At the DFT (r2SCAN) level, Ba2Sb2S5 (P21/c) shows a cell volume per atom of 28.9 Å³/atom.

According to DFT-PBEsol, CaRh2TlGe (#107) (pressurized to 5 GPa) has a cell volume per atom of 18.8 Å³/atom.

According to PET-OMat-S (machine-learned potential), Zn3Se2Te (#156) has a cell volume per atom of 25.6 Å³/atom.

According to vdW-DF2, RbO (#71) has a cell volume per atom of 23.7 Å³/atom.

According to DFT (LDA), Zr3MoC2N2 (P-6m2) has a cell volume per atom of 11.3 Å³/atom.

At the DFT (r2SCAN) level, Au6Pd (#123) shows a cell volume per atom of 18.4 Å³/atom.

According to DFT (LDA), PdSe2F (#20) has a cell volume per atom of 18.0 Å³/atom.

At the hybrid DFT (HSE06) level, Mg2HfIn (C2/m) shows a cell volume per atom of 21.1 Å³/atom.